KGd<sub>5</sub>S<sub>6</sub> (P-3m1, #164) was studied in DFT-r2SCAN, where its volume equals 23.2 Å^3/atom.
Within DFT-r2SCAN, TlGeI<sub>3</sub> (R3c, #161) is found to have a mass per unit volume of 5.09 g/cc, an energy relative to competing phases of 26 meV atom⁻¹ and an E<sub>coh</sub> of 2.41 eV atom⁻¹.
Within r2SCAN+rVV10, LaCuMgTe<sub>3</sub> (Cmcm, #63) is found to have a volume of 26.7 Å^3/atom.
Within DFT-r2SCAN, FePd<sub>6</sub>Bi (Fm-3m, #225) is found to have a net magnetic moment μ of 0.00 μ_B/atom.